Task: estimate the r2SCAN result for SnO2 (P42/mnm) with Mo on 4.17% of the Sn sites (1.1×10²¹ cm⁻³) (periodic array of neutral dopants, at the undoped r2SCAN lattice, no spin-orbit coupling) (remark: not checked against measurements).
Answer: calculated undoped host band gap 1.787 eV

Q: What does HSE06 on r2SCAN geometries give for 4H-SiC (P63mc) with Ga on 6.25% of the Si sites (3.0×10²¹ cm⁻³) (periodic array of neutral dopants, site beside 4 C (hexagonal), at the undoped r2SCAN lattice, site symmetry 3m, no spin-orbit coupling) (remark: not checked against measurements)?
A: The calculated undoped host band gap is 3.137 eV.

Q: What does HSE06 on r2SCAN geometries give for GaAs (F-43m) with Ge on 3.12% of the Ga sites (6.9×10²⁰ cm⁻³) (periodic array of neutral dopants, at the undoped r2SCAN lattice, no spin-orbit coupling) (remark: not checked against measurements)?
A: The calculated undoped host band gap is 1.304 eV.

Q: What does LAK on r2SCAN geometries give for C-doped SiGe (F-43m, 2.2×10²⁰ cm⁻³, 0.926% of Ge sites substituted) (ordered alloy phase, periodic dopants in the neutral charge state, undoped r2SCAN lattice vectors, spin-orbit effects omitted) (remark: not checked against measurements)?
A: The calculated undoped host band gap is 1.112 eV and the calculated bandgap from the top of the filled bands to the bottom of the empty bands in the doped cell, on the sampled k-mesh is 1.092 eV.

Task: estimate the r2SCAN result for SiGe (F-43m) with Sb on 0.926% of the Si sites (2.2×10²⁰ cm⁻³) (ordered alloy, periodic array of neutral dopants, at the undoped r2SCAN lattice, no spin-orbit coupling) (remark: not checked against measurements).
Answer: calculated undoped host band gap 0.774 eV

Q: What does r2SCAN give for titanium-doped SnO2 (space group P42/mnm) with 6.25% of the tin substituted (1.7×10²¹ dopant atoms/cm³) (neutral dopants in a periodic supercell, undoped r2SCAN lattice parameters, without SOC) (remark: not checked against measurements)?
A: The calculated undoped host band gap is 1.787 eV and the calculated bandgap from the top of the filled bands to the bottom of the empty bands in the doped cell, on the sampled k-mesh is 1.958 eV.

Q: What does LAK on r2SCAN geometries give for zinc-blende SiC (3C, F-43m) containing 4.5×10²⁰ As atoms/cm³ in place of 0.926% of the C atoms (neutral dopants in a periodic supercell, undoped r2SCAN lattice parameters, without SOC) (remark: not checked against measurements)?
A: The calculated undoped host band gap is 2.135 eV.

Q: What does r2SCAN give for In2O3 in the Ia-3 structure with 3.12% substitution of In by Hf (9.5×10²⁰ cm⁻³) (ordered array of neutral impurities, 6 nearest-neighbor O, pure host's r2SCAN lattice, local symmetry 2, spin-orbit coupling neglected) (remark: not checked against measurements)?
A: The calculated undoped host band gap is 1.647 eV.

Task: estimate the r2SCAN result for In2O3 (Ia-3) with Sb on 6.25% of the In sites (1.9×10²¹ cm⁻³) (periodic array of neutral dopants, site beside 6 O, at the undoped r2SCAN lattice, no spin-orbit coupling) (remark: not checked against measurements).
Answer: calculated undoped host band gap 1.647 eV and calculated bandgap from the top of the filled bands to the bottom of the empty bands in the doped cell, on the sampled k-mesh 0.956 eV

Task: estimate the r2SCAN result for SnO2 (tetragonal, P42/mnm) with 3.12% Ce occupancy of the Sn site (8.6×10²⁰ cm⁻³) (neutral dopants in a periodic supercell, undoped r2SCAN lattice parameters, without SOC) (remark: not checked against measurements).
Answer: calculated undoped host band gap 1.787 eV and calculated bandgap from the top of the filled bands to the bottom of the empty bands in the doped cell, on the sampled k-mesh 1.980 eV

Task: estimate the r2SCAN result for β-Ga2O3 (C2/m) with Ta on 1.67% of the Ga sites (6.3×10²⁰ cm⁻³) (periodic array of neutral dopants, site beside 6 O, at the undoped r2SCAN lattice, no spin-orbit coupling) (remark: not checked against measurements).
Answer: calculated undoped host band gap 2.964 eV

Q: What does HSE06 on r2SCAN geometries give for Ge (Fd-3m) with Sb on 0.781% of the Ge sites (3.4×10²⁰ cm⁻³) (periodic array of neutral dopants, at the undoped r2SCAN lattice, no spin-orbit coupling, conduction band edge taken at L) (remark: not checked against measurements; the band edge that is followed isn't the host's outermost in this method)?
A: The calculated undoped host band gap is 0.736 eV.